Ce2NOCl (P3m1) was studied in SevenNet-l3i5 (machine-learned potential), where its incompressibility equals 73 GPa. Within DFT-PBEsol, Co5 Fe2 Ni3 (C2/m, no. 12) is found to have a net spin moment of 1.51 μ_B/atom.